Simulation summary

Task: estimate the HSE06 on r²SCAN geometries result for an O atom (bonded to 1 In, 1 Ga and 1 Zn at 1.87 to 2.04 Å) in low-density a-InGaZnO4 model with ρ = 5.24 g·cm⁻³ (defect-free quenched configuration #8) (remark: such values missed their lab check; a learned potential made the glass).
Answer: ¹⁷O quadrupolar coupling constant C_Q 5.21 MHz